Simulation summary

Crystal & Case & Theory & Remark & Result \\
\hline
a regular C-C bond with added 2 F near the interface of SiO2 on the polar faces of 4H-SiC (model 4) & 1.1 Å into the 4H-SiC from interface 1, the Si face, (0001), of 4H-SiC against SiO2 & TASK & one site in one model; a metastable level in HSE06; the passivant doesn't stay bonded at the defect; the defect moves or rebonds away from this site; the same calculation in HSE06 missed its lab check & defect level (0/-1) above E$_{V}$ of 4H-SiC 1.08 eV; defect level (-1/-2) above E$_{V}$ of 4H-SiC 1.41 eV \\
a C dangling bond (backed by three Si) near the interface of Al2O3 on 4H-SiC(0001) & 1.1 Å into the 4H-SiC from interface 2, the C face, (000-1), of 4H-SiC against Al2O3 & HSE06 hybrid DFT & one site in one model; one charge is only metastable; this method failed its lab check & defect level (+1/0) above E$_{V}$ of 4H-SiC -0.11 eV \\